DFT results

monoclinic B2 In1 N1 Sb2 [Cm]; HSE06; volume 18.3 Å³/atom
Au2InSn [I-4m2], on the lattice of Au2PdSn; WC; density of states within about 0.2 eV of the Fermi level 0.337 states/eV per atom; mean Fermi velocity 10.71 10⁵ m/s